Simulation summary

crystal, case, method, remark, "O 1s BE (vs. E_vac of the adsorbate-free surface, one-point calibration to experiment) [eV]", O 1s binding energy shift relative to the substrate peak [eV]
(101) surface of α-cristobalite SiO2 with a single-silanol density of 4.9 nm⁻², "surface O atom (bonded to Si, and to Ga of the adsorbate; 0.4 Å below the adsorbate-free surface's top heavy atom) beside the adsorbed product of the step O-GaMe2* + NH3 → O-GaMe(NH2)* + CH4 (earlier: GaMe3 binds at O-H and loses Me as CH4), θ = 0.61 nm⁻²", PBEsol ΔSCF on r²SCAN+rVV10 geometries, "its lab check passed, but had no case like this; the product may have lower forms", 536.97, -0.97
"hydroxylated monoclinic HfO2(001), with 7.6 bridging OH per nm²", "surface O atom (bonded to O and 3 Hf; 2.2 Å below the adsorbate-free surface's top heavy atom) beside reacted F2 (split into 2 × F (on Hf)), coverage 0.95 per nm²", HSE06 ΔSCF on r²SCAN+rVV10 geometries, "its lab check passed, but had no case like this; other products may be lower; less sure, as electrons probably drifted into a level that the hole pulls down", 537.66, 2.35